Zr6CoGa2 (space group P-62m) by r2SCAN, from the optical spectrum => plasma frequency of the conduction electrons 3.66 eV
Sc4AsSe2 (space group Cmcm) by r2SCAN meta-GGA => bandwidth of hyperbolic dispersion 0.00 eV, C*_ab 11, lightness in CIE L*a*b* colour space 70.3, a* -3, b* value 11, smallest principal plasma frequency ħω_p 1.98 eV